## Ni8Pd2CoMn [P-1, no. 2], +2.4% equibiaxial strain in (001)
PBEsol results
N(E) within ~0.4 eV of E_F: 1.369 states/eV per atom
spin polarization near the Fermi level: -52.22 %
maximum local spin moment: 3.374 Bohr magnetons
strain energy E_s: 15.26 meV atom⁻¹
average in-plane stress (tensile positive): 8.571 GPa

## Sn3Nb2S6Se4 [P3m1, no. 156]
HSE06 results
N(E) within ~0.4 eV of E_F: 0.220 states/eV per atom

## VMo3S8 [P6_3/mmc, no. 194]
HSE12s results
N(E) within ~0.4 eV of E_F: 0.256 states/eV per atom

## MnTaSe5 [P2_1/m, no. 11]
BEEF-vdW results
remark: not the ground state
N(E) within ~0.4 eV of E_F: 0.320 states/eV per atom
spin polarization near the Fermi level: 47.73 %
maximum local spin moment: 3.523 Bohr magnetons

## SnHf4C3 [P6_3/mmc, no. 194]
PBEsol results
N(E) within ~0.4 eV of E_F: 0.235 states/eV per atom

## Al3Sc2SiGe [P-1, no. 2], +3% equibiaxial strain in (001)
HSE03 results
N(E) within ~0.4 eV of E_F: 0.275 states/eV per atom

## Sn2IrU [Immm, no. 71]
LDA results
N(E) within ~0.4 eV of E_F: 2.041 states/eV per atom
spin polarization near the Fermi level: 76.37 %
maximum local spin moment: 2.220 Bohr magnetons

## Hf3Sn3C4Ge2 [P3m1, no. 156], under 1 GPa pressure
r2SCAN results
N(E) within ~0.4 eV of E_F: 0.316 states/eV per atom